Calculated properties

Task: estimate the r²SCAN result for NbN (Fm-3m) (in tension along [211], other stresses relaxed) (remark: in r2SCAN the structure is unstable, or nearly so, even before it's strained).
Answer: shortest interatomic distance d(Nb–N) at the highest stress for pairs that were neighbours before straining 2.2 Å and maximum Nb–N bond length at peak stress (bonds as defined in the unstrained crystal) 2.52 Å